Calculated properties

## ordered Ba2Si0.5Ge0.5Te4 (space group Pm)
rVV10 results
hole effective mass (harmonic mean over directions): 0.314 m_0